{"compound": "LiGaSi2O6", "space_group": "C2/c", "system": "self-trapped hole", "method": "r2SCAN", "remark": "The perfect crystal gains by a distortion that a defect or a carrier set off in another calculation, so it is probably unstable at 0 K, and these numbers are for the undistorted form", "polaron stabilization energy [eV]": 1.00, "trap level above the valence band edge [eV]": 2.58, "structural distortion energy ΔE_dist [eV]": 1.58, "activation energy for hopping [eV]": 0.47}
{"compound": "K2LiGaF6", "space_group": "Fm-3m", "system": "self-trapped hole", "method": "r2SCAN", "polaron stabilization energy [eV]": 1.59, "trap level above the valence band edge [eV]": 4.34, "structural distortion energy ΔE_dist [eV]": 2.75}